Q: What does DFT-PBEsol give for the band of the umbrella of CH3 bonded to Si (3 modes per cell) at the reacting site before the step O-SiMe3* + SiH(NMe2)3 → O-SiH(NMe2)2* + SiMe3(NMe2) (earlier: SiMe3(NMe2) binds at O-H and loses NMe2 as HNMe2) on α-cristobalite SiO2(101) surface with 4.9 single silanol groups per nm² (simulation cell of 1.6 nm²) (remark: such values missed their lab check in r2SCAN+rVV10)?
A: The harmonic wavenumber (intensity-weighted mean) is 1216 cm-1.